Computed values

We ran r2SCAN meta-GGA on Zn3Hf3N [Fd-3m] and found that its permittivity at 633 nm (ε1) is 0.38 and its permittivity at 633 nm (ε2) is 20.
When Zn4Mg3Ca [Pmma] is calculated with r2SCAN meta-GGA, the permittivity at 633 nm (ε1) is -24 and the permittivity at 633 nm (ε2) is 16.
When InIr2Ba2 [C2/c] is calculated with r2SCAN meta-GGA, the permittivity at 633 nm (ε1) is 5.9 and the permittivity at 633 nm (ε2) is 19.
We ran r2SCAN meta-GGA on ZnPdMg2Ba [P4/mmm] and found that its permittivity at 633 nm (ε1) is 4.5 and its permittivity at 633 nm (ε2) is 13.